Simulation summary

- H<sub>2</sub> on Ru(0001) with 11.8 preadsorbed F atoms per nm², 1.02 nm² cell: optB88-vdW//rev-vdW-DF2 (remark: the same calculation in rev-vdW-DF2 missed its lab check on clean surfaces; it may split as it lands; it binds differently on the clean surface) shift in adsorption energy vs. the clean surface (positive if weaker) 0.37 eV
- CH<sub>3</sub>(ads) on Rh(211) (1.7 CH3C5H4/nm² preadsorbed), 1.78 nm² cell: optB88-vdW//rev-vdW-DF2 (remark: the same calculation in rev-vdW-DF2 missed its lab check on clean surfaces; the layer has a lower arrangement that the search missed; the clean surface's cell may differ in width) shift in adsorption energy vs. the clean surface (positive if weaker) -0.04 eV
- CHOH on EtCp-precovered Ir(111) (1.2 EtCp/nm²), 1.61 nm² cell: rev-vdW-DF2 (remark: this method missed its lab check on clean surfaces; the clean surface's cell may differ in width) shift in adsorption energy vs. the clean surface (positive if weaker) 0.12 eV
- Si<sub>2</sub>H<sub>6</sub> adsorbate on CoSi<sub>2</sub>(111) (Si termination) precovered with diisopropylacetamidinate at 1.3 nm⁻², 1.49 nm² cell, iPr-amd: N,N'-diisopropylacetamidinate: RPBE//rev-vdW-DF2 (remark: the same calculation in rev-vdW-DF2 missed its lab check on clean surfaces; the clean surface's cell may differ in width) shift in adsorption energy vs. the clean surface (positive if weaker) -0.02 eV